First-principles data

rhombohedral RuNi3Cu3Al (space group R3m)
functional: DFT (PBEsol)
density of states N(E) averaged over approximately EF ± 0.2 eV: 0.935 states/eV per atom

tetragonal Ca2CrO4 (space group I4/mmm), [110], [001] shear strain component = +3%
functional: DFT-LDA
density of states N(E) averaged over approximately EF ± 0.2 eV: 0.331 states/eV per atom
spin polarisation of the electronic states near the Fermi level: 85.03 %
maximum site-projected spin moment: 1.584 μB